DFT results

Calculations on interstitial O at the As core of the 90° Shockley partial in GaAs [F-43m] (Burgers vector 1/6⟨112⟩, line along ⟨110⟩, glide plane (111), core structure: glide set, with the double-period reconstruction, one defect per 16.0 Å of line) with r²SCAN (remark: this method missed its lab check in Si) yield a binding energy to the dislocation (positive if they attract, charge 0) of 1.03 eV and a binding energy to the dislocation (positive if they attract, charge -2) of 1.99 eV.
Calculations on gallium on the indium sublattice at the In-core 30° Shockley partial dislocation in indium phosphide (InP) [No. 216] (Burgers vector 1/6⟨112⟩, line along ⟨110⟩, glide plane (111), core structure: glide set, with its core atoms paired along the line, one defect per 16.7 Å of line) with r²SCAN (remark: this method missed its lab check in Si) yield a binding energy to the dislocation (positive if they attract, Fermi level 0.56 eV above the valence band) of 0.16 eV and a binding energy to the dislocation (positive if they attract, Fermi level 1.01 eV above the valence band) of 0.14 eV.